{"formula": "Ru (0001), bare", "case": "reaction HfCp(NMe2)3 → C11H22HfN3* + H* (by C-H scission; HfCp(NMe2)3 = (cyclopentadienyl)tris(dimethylamido)hafnium) at a full inhibitor layer of trimethylamine (bound by NMe3 → C3H8N* + ½ H2; 3.2 per nm²), less one molecule per cell,, supercell area 1.57 nm², p_gas = 10 Pa", "xc": "transition-state theory on rev-vdW-DF2//r²SCAN+rVV10", "remark": "not checked against measurements; assumes that the H is carried off; with estimated vibrations", "log10 of the net rate per site in s⁻¹ at 150 °C, ignoring competing reactions": -1.6, "log10 of the net rate per site in s⁻¹ at 250 °C, ignoring competing reactions": -2.6, "log10 of the net rate per site in s⁻¹ at 350 °C, ignoring competing reactions": -3.3}
{"formula": "W (110), bare", "case": "reaction Zr(NMe2)4 → C8H23N4Zr* + H* (by C-H scission; Zr(NMe2)4 = tetrakis(dimethylamido)zirconium) at a full inhibitor layer of bis(dimethylamino)dimethylsilane (bound by SiMe2(NMe2)2 → SiC4H12N* + C2H6N*; 1.3 per nm²), supercell area 1.48 nm², p_gas = 10 Pa", "xc": "transition-state theory on optB88-vdW//r²SCAN+rVV10", "remark": "not checked against measurements; assumes that the H is carried off; other bonds change too; with estimated vibrations", "log10 of the net rate per site in s⁻¹ at 150 °C, ignoring competing reactions": -14.7, "log10 of the net rate per site in s⁻¹ at 250 °C, ignoring competing reactions": -13.2, "log10 of the net rate per site in s⁻¹ at 350 °C, ignoring competing reactions": -12.2}
{"formula": "Cu (111), bare", "case": "reaction Ru(tmm)(CO)3 → Ru(tmm)(CO)2* + CO* (Ru(tmm)(CO)3 = tricarbonyl(trimethylenemethane)ruthenium) at a full inhibitor layer of 1-octanethiol (bound by OctSH → C8H17S* + ½ H2; 6.1 per nm²), supercell area 1.48 nm², p_gas = 10 Pa", "xc": "transition-state theory on optB88-vdW//r²SCAN+rVV10", "remark": "not checked against measurements; a surface atom is drawn up, over an unknown barrier; an inhibitor lifts off the surface, over an unknown barrier; from a constrained structure, not a true saddle; includes a rearrangement of the surface; the final products' energy is unknown; the inhibitors move aside, over an unknown barrier; with estimated vibrations", "log10 of the net rate per site in s⁻¹ at 150 °C, ignoring competing reactions": -54.0, "log10 of the net rate per site in s⁻¹ at 250 °C, ignoring competing reactions": -43.8, "log10 of the net rate per site in s⁻¹ at 350 °C, ignoring competing reactions": -36.9}
{"formula": "methylated amorphous SiO2 (a model of SiOCH), with 2.8 Si-CH3 and 1.4 OH per nm²", "case": "reaction iPrOH → OiPr* + H* (by O-H scission, opening one of the surface's Si-O bonds; iPrOH = isopropanol), 1.45 nm² cell, gas at 10 Pa", "xc": "transition-state theory on ωB97M-V//r²SCAN+rVV10", "remark": "r2SCAN+rVV10 missed its lab check on sticking probabilities; one patch of a glass that a learned potential made; the product can fall back, so it assumes a further step that takes 1 s; the slab may have a lower form; with estimated vibrations", "log10 of the net rate per site in s⁻¹ at 150 °C, ignoring competing reactions": -12.7, "log10 of the net rate per site in s⁻¹ at 250 °C, ignoring competing reactions": -13.0, "log10 of the net rate per site in s⁻¹ at 350 °C, ignoring competing reactions": -13.3, "log10 of the net rate per site in s⁻¹ at 450 °C, ignoring competing reactions": -13.4}